Simulation summary

DFT (r2SCAN) gives Sr2NiPd4Sn3 (P-4m2) a Sr 4d projected DOS at the Fermi level (states/eV per Sr atom) of 0.39, a Ni 3d projected DOS at the Fermi level (states/eV per Ni atom) of 1.16, a Pd 4d projected DOS at the Fermi level (states/eV per Pd atom) of 0.26, a Sn 5s projected DOS at the Fermi level (states/eV per Sn atom) of 0.045 and a Sn 5p projected DOS at the Fermi level (states/eV per Sn atom) of 0.61.

r2SCAN+U gives AlIrMnO6 (No. 163) a Mn 3d projected DOS at the Fermi level (states/eV per Mn atom) of 0.39, an Al 3p projected DOS at the Fermi level (states/eV per Al atom) of 0.006, an Ir 5d projected DOS at the Fermi level (states/eV per Ir atom) of 0.65 and an O 2p projected DOS at the Fermi level (states/eV per O atom) of 0.19.

DFT (r2SCAN) predicts that BMnNb (No. 189) has a Nb 4d projected DOS at the Fermi level (states/eV per Nb atom) of 0.21, a Mn 3d projected DOS at the Fermi level (states/eV per Mn atom) of 0.85 and a B 2p projected DOS at the Fermi level (states/eV per B atom) of 0.086.

DFT (r2SCAN) gives Ga3Mg8 (No. 2) a Ga 4s projected DOS at the Fermi level (states/eV per Ga atom) of 0.041 and a Ga 4p projected DOS at the Fermi level (states/eV per Ga atom) of 0.42.

DFT (r2SCAN) predicts that AuGa2Pd8 (No. 71) has a Pd 4d projected DOS at the Fermi level (states/eV per Pd atom) of 0.36, an Au 5d projected DOS at the Fermi level (states/eV per Au atom) of 0.19, a Ga 4s projected DOS at the Fermi level (states/eV per Ga atom) of 0.087 and a Ga 4p projected DOS at the Fermi level (states/eV per Ga atom) of 0.28.

DFT (r2SCAN) gives InSi2Y6 (No. 71) an Y 4d projected DOS at the Fermi level (states/eV per Y atom) of 0.76, an In 5s projected DOS at the Fermi level (states/eV per In atom) of 0.017, an In 5p projected DOS at the Fermi level (states/eV per In atom) of 0.16 and a Si 3p projected DOS at the Fermi level (states/eV per Si atom) of 0.13.

DFT (r2SCAN) gives Ca2LaO6Rh (No. 14) a Ca 3d projected DOS at the Fermi level (states/eV per Ca atom) of 0.017, a La 5d projected DOS at the Fermi level (states/eV per La atom) of 0.036, a La 4f projected DOS at the Fermi level (states/eV per La atom) of 0.014, a Rh 4d projected DOS at the Fermi level (states/eV per Rh atom) of 0.79 and an O 2p projected DOS at the Fermi level (states/eV per O atom) of 0.11.

r2SCAN+U gives Ag3Ni3PdO8 (C2/m) an Ag 4d projected DOS at the Fermi level (states/eV per Ag atom) of 0.10, a Ni 3d projected DOS at the Fermi level (states/eV per Ni atom) of 0.20, a Pd 4d projected DOS at the Fermi level (states/eV per Pd atom) of 0.032 and an O 2p projected DOS at the Fermi level (states/eV per O atom) of 0.15.